Calculated properties

## MgTl2SiSe4 (I-42m), (100) surface, 11.9 Å film
LAK results
theoretical band gap Eg: 1.27 eV

## Ta5Mo (C2/m), (100) surface, 14.7 Å film
r2SCAN results
theoretical band gap Eg: 0.00 eV

## SnGe2Se2Te (Cmc2_1, orthorhombic), (110)-oriented surface, film thickness 11.4 Å
HSEsol results
theoretical band gap Eg: 1.21 eV

## Mg2Sc3Pd4, (0001)-oriented film, about 9 Å thick, orientation given in the ordered crystal's axes, with zirconium in place of the outermost scandium
HSE06 results
theoretical band gap Eg: 0.00 eV